When tetragonal Ruddlesden-Popper Hf2Sr3O7 (at 5 GPa) is calculated with PBE, the unit-cell edge length a is 4.085 Å, the lattice constant c is 20.78 Å, the calculated density is 7.010 g/cc, the average distance from each atom to its closest neighbor is 2.174 Å, the minimum distance from Hf to its nearest neighbors is 2.043 Å and the largest Hf–ligand distance in the first coordination shell is 2.073 Å. We ran rev-vdW-DF2 on CrWSe4 in P-6m2, no. 187 and found that its stiffness matrix element C13 is 11.90 GPa, its stiffness matrix element C33 is 48.23 GPa and its stiffness matrix element C44 is 16.79 GPa. We ran PBEsol on NiNaCsF6 in F-43m, no. 216 (remark: without LO-TO splitting) and found that its highest Γ-point phonon frequency is 634 cm-1. When AlPtNb6 in P-4m2, no. 115 is calculated with PET-OMat-S (machine-learned potential), the volume per atom is 17.7 Å^3/atom.